Simulation summary

Calculations on an Os_Hf center in m-HfO2 (net spin 3 μB at charge +1 and 2 μB at charge 0) with HSE06 (remark: such energies were too low in their lab check) yield a vertical emission energy if radiative (electron capture at charge +1) of 2.21 eV and a vertical photoionization energy (electron release from charge 0) of 3.88 eV.